Calculated properties

Crystal, System, Functional, Remark, Result
isolated slab with 8 metal-atom layers built from bulk P42/nmc HfO2 in the (100) orientation, "Miller indices referred to a 3.6 × 3.6 × 5.2 Å cell, 3 H2O adsorbed per 37 Å² surface cell on each side", LDA on r2SCAN+rVV10 geometries, not checked against measurements; it may have no barrier to the lower form; some molecules are loosely bound and turn easily; sensitive to the arrangement of H; only metastable, absolute difference in E_vac between the top and bottom surfaces 0.01 eV
unsupported 6-cation-layer Hf0.5Zr0.5O2 (010) slab cleaved from the monoclinic P21/c phase, "3 H2O adsorbed on each side of the slab per 27 Å² cell, alternating Hf and Zr cation planes", HSE06 on r2SCAN+rVV10 geometries, not checked against measurements; some molecules are loosely bound and turn easily; sensitive to the arrangement of H, "absolute difference in E_vac between the top and bottom surfaces 0.09 eV; IE shift vs. bare film (from bulk Ev, avg. of both faces) -2.41 eV"
a free-standing (-111) film of 5 cation layers cut from monoclinic (P21/c) ZrO2, with 1 HF taken up on each face per 44 Å² cell, PBEsol on r2SCAN+rVV10 geometries, not checked against measurements; sensitive to the arrangement of H, absolute difference in E_vac between the top and bottom surfaces 0.00 eV